{"compound": "hexagonal lanthanum(III) oxide", "system": "point defect Al_La, N↑ − N↓ equivalent to 1 μB at q = +1 and 0 μB at q = 0", "method": "r2SCAN", "remark": "the host also self-traps holes; from an extrapolated curve; such barriers missed their lab check, and real ones can be far lower", "classical activation energy for hole capture at charge 0, from the CC diagram [eV]": 0.15, "Marcus hole-capture barrier, q = 0 [eV]": 0.16}
{"compound": "SiO2 on Si(111) (model 2)", "system": "mean line of the regular Si atoms inside the Si in a stack", "method": "r2SCAN ΔSCF on HSE06 geometries", "remark": "one small model of the interface", "Si 2p core-electron binding energy (CEBE) from the Si VBM, with one-line calibration to experiment [eV]": 99.30}
{"compound": "wurtzite-type GaN with scandium substituted on 8.33% of the cation sites", "system": "(0001) thin film under +3% biaxial strain, one quasirandom Ga44Sc4N48 supercell", "method": "r2SCAN+rVV10", "density [g/cm³]": 5.642, "effective IR-active phonon frequency for E ⊥ c [cm^-1]": 508, "effective frequency of polar phonons polarised along c [cm^-1]": 486}
{"compound": "bare TiN(100) surface", "system": "reaction SiH2I2 → SiH2I* + I*, 1.16 nm² of surface per supercell", "method": "rev-vdW-DF2//r2SCAN+rVV10", "remark": "not checked against measurements", "adsorbed-product state energy with respect to the isolated reactants [eV]": -2.09}
{"compound": "reaction Al(CH3CH(CH2)CH3)3I* + Cu* → Al(CH3CH(CH2)CH3)2I* + Cu(CH3CH(CH2)CH3)* on Al-terminated θ-CuAl2(001)", "method": "harmonic transition-state theory on optB88-vdW//rev-vdW-DF2", "remark": "the same calculation in rev-vdW-DF2 missed its lab check on barriers; the saddle is only one stage's, and another may be higher; DFT didn't follow the whole path; the saddle is mainly another motion than the bond's breaking", "log10 k_b (s⁻¹ per site, unit coverages) at 300 °C": 4.3}
{"compound": "cleavage of hydrogen from surface-bound CHOH, with COH and H both staying adsorbed, on tetragonal MoSi2(112) terminated by silicon", "method": "harmonic transition-state theory on optB88-vdW//rev-vdW-DF2", "remark": "the same calculation in rev-vdW-DF2 missed its lab check on barriers", "log10 k_b (s⁻¹ per site, unit coverages) at 300 °C": 3.0}
{"compound": "V_O near the a-HfO2/a-InGaZn4O7 interface", "system": "4.0 Å deep in the a-InGaZn4O7 layer measured from interface 2, bonded to 1 Ga and 2 Zn", "method": "TASK", "remark": "one site in one model; a metastable level in HSE06; the glass itself may hold the carrier; the same calculation in HSE06 missed its lab check", "trap energy E_T − E_V for the +1/0 transition, with respect to the a-InGaZn4O7 valence band [eV]": 1.51}
{"compound": "Mo-doped SnO2 (P42/mnm, 6.25% of Sn sites substituted, 1.7×10²¹ cm⁻³)", "system": "periodically repeated neutral dopants, lattice constants fixed at the undoped r2SCAN values, no SOC", "method": "HSE06 on r2SCAN geometries", "remark": "not checked against measurements", "calculated mean energy of the lowest majority-spin Mo d level in the gap (above the valence band edge) [eV]": 1.29, "calculated bottom of the lowest majority-spin Mo d level in the gap (above the valence band edge) [eV]": 1.28, "calculated top of the lowest majority-spin Mo d level in the gap (above the valence band edge) [eV]": 1.30, "filling of the lowest majority-spin Mo d level in the gap [%]": 100, "share on Mo of the lowest majority-spin Mo d level in the gap [%]": 75}
{"compound": "a-Si3N4 (F: 4.3 nm⁻², NH: 4.3 nm⁻²)", "system": "reaction Mo(CO)6 → Mo(CO)5* + CO, 1.16 nm² of surface per supercell", "method": "r2SCAN+rVV10", "remark": "one patch of a glass that a learned potential made; the slab has a lower form", "QTAIM charge of the reacting N atom at the transition state [e]": -2.36, "QTAIM charge of the reacting Mo atom at the transition state [e]": 1.42, "QTAIM charge of the reacting C atom at the transition state [e]": 1.14}
{"compound": "antipolar o-HfO2 (Pbca) with 6.25% Al cation substitution compensated by 1.56% vacancies on the O sublattice", "system": "on a (111) polar-phase template at -1% epitaxial strain, in its own energetically favored orientation, one Hf30Al2O63 quasirandom configuration", "method": "r2SCAN", "remark": "not checked against measurements", "smallest pseudocubic lattice constant [Å]": 4.974, "intermediate edge length of the pseudocubic cell [Å]": 5.020, "long-axis lattice parameter of the pseudocubic cell [Å]": 5.190}
{"compound": "InGaZnO4", "space_group": "P2/m", "system": "Hf on In's site next to interstitial O, Ga and Zn ordered in rows, charge +2, spin 1/2, on the In site with 6 O at a mean 2.19 Å, about Cs symmetry, nucleus: O with 1 Zn at 2.03 Å, 1 Hf at 2.17 Å and 2 In at 2.17 to 2.19 Å, 2.67 Å from the atom with the most spin, mean of 2 alike", "method": "PBEsol on HSE06 geometries", "isotropic hyperfine interaction with the oxygen-17 nucleus [MHz]": -3.40, "anisotropic ¹⁷O hyperfine coupling constant b (A∥ = a + 2b) [MHz]": -4.45, "Voronoi spin population of the atom [electrons]": 0.027}
{"compound": "titanium disilicide (TiSi2)", "space_group": "Fddd", "system": "unsupported (001) film with a thickness of 0.43 nm, made, a < b < c, 2 atomic layers thick, T = 300 K, transport along [1-10]", "method": "RPBE on rescaled r2SCAN geometries", "remark": "not checked against measurements", "width-normalised Sharvin conductance G_Sh/W [G₀/nm]": 4.68, "specific ballistic conductance G_b/A [×10¹⁵ S/m²]": 0.842, "specific ballistic conductance (G/A) divided by its bulk value": 1.37, "ratio of electrical conductivity to that of the bulk for a common constant relaxation time": 0.955}
{"compound": "the gas-phase oxidative addition Ru(CO)4 + HI → RuHI(CO)4", "method": "ωB97X-D3(BJ)", "ΔS_r(T = 298 K, P = 1 bar) [J/(mol K)]": -153.6, "ΔZPE of reaction [kJ/mol]": 12.8}
{"compound": "cyclo[C(CH2CH3)CH2CH2CH2CH2]_ads → cyclo[C(CH2CH3)CH2CH2CH2CH]_ads + H_ads at the cobalt (0001) surface", "method": "rev-vdW-DF2", "remark": "this method missed its lab check", "activation energy from the adsorbed reactant [eV]": 0.21}
{"compound": "a-InZnO (In:Zn = 1:3)", "system": "O atom (bonded to 2 In and 2 Zn; 2.89 Å from the defect) at an O vacancy holding one H (charge -1; as H on metal; the missing O was bonded to 2 In and 2 Zn; nearest metals Zn at 1.8 Å, In at 2.0 Å, In at 2.3 Å, Zn at 2.4 Å and Zn at 3.3 Å)", "method": "r2SCAN", "remark": "such values missed their lab check; a learned potential made the glass; it may ionize in a larger cell; metals trap two of the electrons, and in HSE06 such forms are almost never as stable as charge +1", "¹⁷O quadrupole coupling constant (C_Q) [MHz]": 2.28, "asymmetry parameter η of the electric field gradient tensor": 0.80}
{"compound": "TS of the protolysis WCl6(g) + N2H4(g) → W(NH2NH)Cl5(g) + HCl(g)", "system": "via the spin-singlet route", "method": "ωB97X-D3(BJ)", "r(W–Cl) for the bond being broken [Å]": 3.48, "Mayer bond order for the W-Cl bond being cleaved": 0.28, "r(H–N) for the bond being broken [Å]": 1.19, "Mayer bond order for the H-N bond being cleaved": 0.53, "distance between the W and N atoms of the bond being made [Å]": 2.16, "MBO of the forming W–N bond": 0.84}
{"compound": "SiH2Cl/Mo(110)", "method": "optB88-vdW//rev-vdW-DF2", "remark": "the same calculation in rev-vdW-DF2 missed its lab check; some starts fell apart, so it may be short-lived", "E_form (ref. SiH4(g), HCl(g), H2(g)) [eV]": -2.84}
{"compound": "Ru2Al3(110) (Os2Al3 structure type) with a single F atom adsorbed per surface supercell", "system": "surface unit cell of area 155 Å²", "method": "r2SCAN", "remark": "not checked against measurements", "k∥-conserving fraction of electron reflection": 0.81, "fraction of electron reflection that is interband": 0.43}
{"compound": "HfF4(100)", "system": "ligand transfer F* + GeCl4 → Cl* + GeFCl3, which hands Cl to a top Hf atom (originally bonded to 6 F), periodic surface cell, 1.52 nm² in area", "method": "transition-state theory on HSE06-D3(BJ)//r2SCAN+rVV10", "remark": "r2SCAN+rVV10 missed its lab check on barriers; the products lie above the transition state", "common logarithm of the reaction frequency per free site in s⁻¹ at 150 °C, gas supplied at 1 Torr": -1.9, "common logarithm of the reaction frequency per free site in s⁻¹ at 250 °C, gas supplied at 1 Torr": -1.5, "common logarithm of the reaction frequency per free site in s⁻¹ at 350 °C, gas supplied at 1 Torr": -1.2, "log10 k_ads→TS (s⁻¹) at 150 °C, adsorbed state as reactant": 3.5, "log10 k_ads→TS (s⁻¹) at 250 °C, adsorbed state as reactant": 5.1, "log10 k_ads→TS (s⁻¹) at 350 °C, adsorbed state as reactant": 6.2}
{"compound": "B at the coherent Rh(111)/Ru(0001) interface", "system": "solute coverage 1 atom per 0.75 nm², 1:1 coincidence cell, 0° rotation, Ru strained -0.6% and -0.6%", "method": "r2SCAN", "remark": "not checked against measurements; an idealized interface, with no sites tried inside the Ru; the host has moments that may be an artifact; the conductor would break within itself first", "fracture-surface segregation energy of an interstitial solute relative to bulk Rh, solute on the Rh side (negative if bound) [eV]": -0.33}
{"compound": "bimolecular gas-phase abstraction step H + SiH(CH3)3 → SiH(CH2)(CH3)2 + H2", "method": "PBE0-D3(BJ)//ωB97X-D3(BJ)", "heat of reaction ΔH at 298 K [kJ/mol]": -4.1}
{"compound": "adsorbate-free Cu(111) surface", "system": "ordered monolayer of the carboxylic acid C7H5F9O2 (R-COOH → RCOO* + ½ H2, R = 1H,1H,2H,2H-perfluorohexyl)", "method": "r2SCAN+rVV10 on rev-vdW-DF2 geometries", "remark": "this kind of calculation missed its lab check", "most stable coverage by energy per molecule (among 2.6, 3.04 and 3.64) [molecules/nm²]": 3.64}
{"compound": "silicon (Si)", "system": "H_i–Sn_Si, charge 0, spin 1/2, about C3v symmetry, nucleus: Si with 4 Si at 2.34 to 2.36 Å and 1 H at 2.69 Å, 3.84 Å from the atom with the most spin, mean of 3 alike", "method": "HSE06", "remark": "this charge is never the stable one; sensitive to the k-mesh; rough, as it's sensitive to the k-mesh; the isotropic part lacks core polarization", "Fermi-contact hyperfine coupling a for silicon-29 [MHz]": -36.0, "silicon-29 dipolar hyperfine coupling constant (A∥ − A_iso)/2 [MHz]": -4.91}
{"compound": "gaseous B(NMe2)", "system": "name: (dimethylamido)boron", "method": "r2SCAN-D4//ωB97X-D3(BJ)", "remark": "this method's mean absolute error is over its lab check's limit", "vertical IP [eV]": 8.13}